First-principles data

Within r2SCAN, PtCo4V [P6/mmm] is found to have a formation energy of -0.09 eV/atom. Within r2SCAN, Sn2Au5Sr2 [C2/m] is found to have a formation energy of -0.50 eV/atom.